At the rev-vdW-DF2//r2SCAN+rVV10 level, the reaction O-H* + (O)2Zr(C5H5)(NMe2)* → (O)3Zr(C5H5)* + HNMe2 (later ligand exchange; following O-H* + ZrCp(NMe2)3 → O-Zr(C5H5)(NMe2)2* + HNMe2 and then O-H* + O-Zr(C5H5)(NMe2)2* → (O)2Zr(C5H5)(NMe2)* + HNMe2; the grafted Zr is bonded to three O of the surface) on hydroxylated α-Al2O3(0001), with 15.3 bridging OH per nm² (1.37 nm² cell) (remark: r2SCAN+rVV10 missed its lab check on barriers; a higher saddle may lie on the way; the proton has already passed before the step; the saddle may be that of another motion; the starting fragment isn't quite the equation's) shows an Ea of 0.76 eV, an activation barrier for the reverse reaction, starting from the adsorbed products of 0.09 eV and an overall activation energy (maximum energy increase from any state to any later state, including desorption) of 1.05 eV.

At the ωB97M-V//r2SCAN+rVV10 level, the reaction O-Co(C5H5)* + H2 → O-CoH* + CpH (co-reactant's ligand exchange; following O-H* + CoCp2 → O-Co(C5H5)* + CpH; the grafted Co is bonded to one O and one OH of the surface) on α-cristobalite SiO2(101) terminated by 4.9 non-geminal single silanol groups per nm² (A = 1.63 nm² per surface cell) (remark: r2SCAN+rVV10 missed its lab check on barriers; a spin crossing wasn't calculated; the reference surface isn't in its lowest form) shows a barrier height referenced to the adsorbed state of 0.96 eV, an Ea,rev (from adsorbed products) of 0.35 eV and an overall activation energy, largest rise from any state to a later one, with desorption included of 1.04 eV.

According to rev-vdW-DF2//r2SCAN+rVV10, the etch step (*Si)3SiH + NF2(g) → (*Si)3Si• + NHF2(g) (NF2• taking H) on slab of Si(111) whose top-layer atoms are each capped with one H (simulation cell of 1.15 nm²) (remark: r2SCAN+rVV10 missed its lab check on barriers; semilocal DFT tends to lower or remove radicals' barriers) has an E_act (adsorbed reactants → TS) of 0.27 eV, an energy of the transition state with respect to the infinitely separated reactants of 0.17 eV, an Ea,rev (from adsorbed products) of 0.25 eV and an overall activation energy (maximum energy rise from any state to any later state, desorption included) of 0.27 eV.

According to HSE06-D3(BJ)//r2SCAN+rVV10, the etch step (*N)2SiF2 + HF(g) + HF(g) → (*N)SiF3 + *NH + HF(g) (HF breaking the Si-N back bond, with a second HF as the proton's relay; once the site has reacted with 1 HF) on amorphous Si3N4 slab bearing 4.3 NH2 and 4.3 NH per square nanometer of surface (attack on the 1.71 Å bond of the Si with pre-reaction bonds to F (1.59, 1.60 Å) and N (1.71, 1.73 Å), in a cell of 1.16 nm²) (remark: r2SCAN+rVV10 missed its lab check on barriers; a higher saddle may lie on the way; a proton is already shared or passed in the adsorbed state; its edge-sharing tetrahedra may be unusually reactive; one patch of a glass that a learned potential made; one site of one small amorphous model; the surface is metastable, as it has a lower form) has an E_act (adsorbed reactants → TS) of 1.27 eV.

At the rev-vdW-DF2//r2SCAN+rVV10 level, the reaction Cl* + H* → HCl(g) (recombinative desorption) at facing atoms of two dimer rows (Ge-Cl and Ge-H) on otherwise H-terminated Ge(001)-(2×1) (A = 2.56 nm² per surface cell) (remark: r2SCAN+rVV10 missed its lab check on barriers; a spin crossing wasn't calculated; a state with two lone dangling bonds may have a lower, spin-polarized form; no saddle was found) shows an Ea of 2.19 eV.

At the RPBE//r2SCAN+rVV10 level, the reaction Cl* + H* → HCl(g) (recombinative desorption) at the two atoms of one dimer (Si-Cl and Si-H) on otherwise H-terminated 1 ML Si on Ge(001)-(2×1) (A = 2.56 nm² per surface cell) (remark: r2SCAN+rVV10 missed its lab check on barriers; no saddle was found) shows an Ea of 2.43 eV.

According to r2SCAN+rVV10, the etch step (*C)3Si• + FNO(g) → (*C)3SiF + NO(g) (the dangling bond taking F from FNO) on 4H-SiC(0001):H (1 H per top Si) (simulation cell of 0.98 nm²) (remark: this method missed its lab check on barriers; no saddle was found; on the hexagonally stacked one of this polytype's two terraces; semilocal DFT tends to lower or remove radicals' barriers) has a barrier height above the first point on the reaction path of 0.00 eV and an overall activation energy (maximum energy rise from any state to any later state, desorption included) of 0.10 eV.

At the RPBE//r2SCAN+rVV10 level, the ligand transfer F* + Si(CH3)3(NMe2) → NMe2* + SiF(CH3)3, which hands NMe2 to a top Hf atom (originally bonded to 6 F) on non-crystalline HfF4 (surface area of 1.39 nm² per cell) (remark: r2SCAN+rVV10 missed its lab check on barriers; one site of one small amorphous model) shows an E(TS) − E(adsorbed state) of 1.39 eV, an ETS − E_separated reactants of 1.38 eV, a reverse activation barrier relative to the adsorbed products of 0.85 eV and an overall energy barrier, desorption included (largest energy rise from any state to any later state) of 1.39 eV.